DFT results

According to DFT-PBEsol, the Mn-Fe-Co-Ni compound MnFe2Co3Ni6 [P2/m, monoclinic] has a lattice constant a of 4.936 Å, a lattice constant b of 3.477 Å and a lattice constant c of 7.787 Å.
According to DFT-PBEsol, a (001)-oriented surface of VNbO4 (vanadium niobium oxide) [P2/c, monoclinic] (5.0 Å slab) has a calculated band gap of 0.00 eV.
According to DFT-r2SCAN, the (001) surface of CrPd2Au6 [C2/m] (6.1 Å film) (remark: not the ground state) has a mean distance to the nearest neighbour of 2.798 Å, a distance between the film's outermost nuclei of 4.038 Å and a shortest distance between two atoms of 2.763 Å.
At the DFT (LDA) level, the (001) surface of Au8Sn [I4/mmm] (4.1 Å film) (remark: doubtful: it includes the strain energy of another functional's geometry) shows a surface energy of 1.65 J/m².
According to revTPSS, a (11-20)-oriented surface of MgAcReO6 (magnesium actinium rhenium oxide) [P312, trigonal] (10.5 Å slab) has an electron affinity of 5.16 eV.
At the DFT (LDA) level, iodine at the selenium position (I_Se) (site 4 of 6) in TeSe3O [P1, triclinic] (1/18 substitution) (remark: doubtful: the moment doesn't fit the electron count, so bands are partly filled on this k-mesh) shows a net spin moment of the cell of 0.683 μB and a largest spin moment on one atom of 0.133 μB.
At the PET-OMat-S (machine-learned potential) level, sulfur at the phosphorus position (S_P) in Al3CuP2Se2 [P-4m2, tetragonal] (1/8 substitution) shows a substitution energy of 0.16 eV.
According to BEEF-vdW, zinc at the hafnium position (Zn_Hf) (10-fold site) in Hf3Te2 (hafnium telluride) [I4/mmm, tetragonal] (1/15 substitution) has a substitution energy of 0.93 eV.
At the DFT-PBEsol level, the (100) surface of AlB2As3 [I-4m2] (7.1 Å film) (remark: doubtful) shows a work function of 4.77 eV.
According to vdW-DF3-opt1, Cd substituting for Si in ThSi2-type YSi2 [I41/amd] (1 in 20) (remark: doubtful: it includes the strain energy of another functional's geometry) has a substitution energy of 0.12 eV.
At the DFT-r2SCAN level, lead at the indium position (Pb_In) in Ti-Au-In compound TiAuIn2 [P4/mmm, tetragonal] (1/16 substitution) shows a substitution energy of 0.72 eV.
According to AM05, Y2Pd2Pt4Si [C2/m] (remark: doubtful: it includes the strain energy of another functional's geometry) has an energy of mixing from Y2Pt6Si and Y2Pd6Si in the R-3m structure of -14.49 meV/atom.
At the DFT-PBEsol level, TiFeSi (titanium iron silicide) [P-62m, hexagonal] shows a density of states within about 0.4 eV of the Fermi level of 0.660 states/eV per atom, a spin polarisation near the Fermi level of 33.20 % and a largest spin moment on one atom of 0.871 μB.
At the SCAN level, Al2Ag2SSe3 [C2, monoclinic] shows an electron effective mass of 0.18 electron masses.
According to r²SCAN+SOC, zinc at the copper position (Zn_Cu) (site 1 of 3) in Pt-Cu compound Pt3Cu5 [Cmmm, orthorhombic] (1/20 substitution) has a density of states within about 0.4 eV of the Fermi level of 0.615 states/eV per atom.
At the r²SCAN+SOC level, a (110)-oriented surface of Au-Ag-In compound AuAgIn [I4mm, tetragonal] (10.1 Å slab) shows a density of states within about 0.2 eV of the Fermi level of 0.294 states/eV per atom.
At the DFT-HSE06 level, NbHfCN [P3m1, trigonal] shows a density of states within about 0.4 eV of the Fermi level of 0.250 states/eV per atom.
At the DFT (LDA) level, a (001)-oriented surface of rock-salt yttrium monosulfide (16.4 Å slab) shows a density of states within about 0.2 eV of the Fermi level of 0.396 states/eV per atom.
According to WC, LaB7C [P-6m2, hexagonal] has a density of states within about 0.4 eV of the Fermi level of 0.382 states/eV per atom.
At the PBEsol+DMFT level, antimony at the silicon position (Sb_Si) in CuBa2Si2O7 [P-42_1m, tetragonal] (1/8 substitution) shows a largest lasting moment of a d shell in the paramagnet of 0.970 μB and a largest instantaneous moment of a d shell of 0.991 μB.
At the r²SCAN+rVV10 level, carbon at the nitrogen position (C_N) in W2NCl8 [P-1, triclinic] (1/4 substitution) shows a density of states within about 0.4 eV of the Fermi level of 0.420 states/eV per atom.
At the r²SCAN+rVV10 level, nitrogen at the oxygen position (N_O) (next to 2 Bi and 1 In) in InBiO4 (indium bismuth oxide) [P2/c, monoclinic] (1/16 substitution) shows a net spin moment of the cell of 1 μB and a largest spin moment on one atom of 0.832 μB.
According to SevenNet-0 (machine-learned potential), Hf substituting for Ti in Ti2ZnN [P63/mmc] (1 in 16) has a substitution energy of 0.21 eV.
At the HSEsol level, In2S [P21/m] shows a volume of 23.7 Å³ per atom.